Calculated properties

- WMo3P6As2 (Cm): DFT-r2SCAN bulk modulus 177 GPa
- yttrium orthoniobate (No. 141): PET-MAD-S 1.6 (machine-learned potential) bulk modulus 132 GPa
- Zn2In2O5 (R3m): MACE-MPA-0 (machine-learned potential) bulk modulus 134 GPa
- Hf3Ta4TiSi4 (No. 38): DFT-PBEsol bulk modulus 184 GPa
- Ba4ZnCd3O4S4 (No. 8): SevenNet-0+D3(BJ) (machine-learned potential) bulk modulus 56 GPa
- AgIn2AsTe2 (No. 119): PET-OMAD-S (machine-learned potential) bulk modulus 44 GPa
- Zr3VIn2C2 (No. 156): DFT-PBEsol bulk modulus 133 GPa
- YRuSi (No. 129): PET-OMAD-S (machine-learned potential) bulk modulus 102 GPa
- Ti2RuNiGe2 (No. 31): PET-OMat-S (machine-learned potential) bulk modulus 161 GPa
- K3Mg2ZnAs3O12 (C2): MACE-MPA-0 (machine-learned potential) bulk modulus 47 GPa
- Zr2AuB2 (No. 65): DFT-PBEsol bulk modulus 174 GPa
- SrAg2In5 (No. 71): PET-MAD-S 1.6 (machine-learned potential) bulk modulus 57 GPa